Computed values

Compound; Case; Theory; Remark; O K-edge absorption intensity at the top of peak 1 of 3 (as a cross section) [Mb]; Oxygen K-edge photoabsorption cross section at peak 2 of 3 [Mb]; Absolute height of the 3rd of 3 oxygen K-edge absorption peaks [Mb]
amorphous InGaZnO4 (cooled at 3 K/ps); O atom (neighbours Zn at 2.00 Å (which has 5 O), Zn at 2.02 Å (5 O), Zn at 2.05 Å (4 O), In at 2.18 Å (5 O)), defect-free, quenched sample 5, 1 eV broadening, energy scale calibrated to ZnO's measured peak; r2SCAN with a full core hole; "not checked against measurements; a learned potential made the glass"; 0.92; 0.95; 0.39